Computed values

r2SCAN+rVV10 run on a free-standing (111) film of 2 cation layers cut from cubic P-43m HfO2, bare (remark: not checked against measurements) finished: ΔE_bulk of the parent phase relative to the m-phase (P21/c) = 152.1 meV per cation
LDA on r2SCAN+rVV10 geometries run on vacuum-separated ZrO2 (111) slab containing 5 cation planes and constructed from the non-centrosymmetric orthorhombic structure (space group Pca2_1), P ∥ c, 4 × (O → 2 F) per face, 46 Å² cell (remark: not checked against measurements) finished: ΔE_bulk of the parent phase relative to the m-phase (P21/c) = 40.1 meV per cation, difference in vacuum energy level, positively poled face minus negatively poled face = -0.63 eV
r2SCAN on r2SCAN+rVV10 geometries run on a free-standing (110) film of 6 cation layers cut from tetragonal (P42/nmc) Hf0.5Zr0.5O2, indexed on a 3.6 × 3.6 × 5.2 Å cell, Hf and Zr in alternate planes, 2×1 cell, bare, held to its symmetry (remark: not checked against measurements) finished: ΔE_bulk of the parent phase relative to the m-phase (P21/c) = 114.1 meV per cation